Computed values

CdI2-type MgI2 (+1.6% biaxial strain in the (0001) plane, other dimensions held) was studied in r2SCAN+D3(BJ), where its lowest optical-branch frequency at the BZ center (negative for an imaginary mode) equals 64.94 cm^-1.

Within DFT-PBEsol, MgCdZnO3 in P3m1, #156 (+0.5% biaxial strain in the (0001) plane) is found to have a lowest optical-branch frequency at the BZ center (negative for an imaginary mode) of 32.41 cm^-1.

Within DFT (LDA), CoNiSi4 in P4/mmm, #123 is found to have a lowest optical-branch frequency at the BZ center (negative for an imaginary mode) of 187.1 cm^-1.

Within MACE-MPA-0 (machine-learned potential), Zr2Si3C5 in R3m, #160 is found to have a lowest optical-branch frequency at the BZ center (negative for an imaginary mode) of -52.15 cm^-1.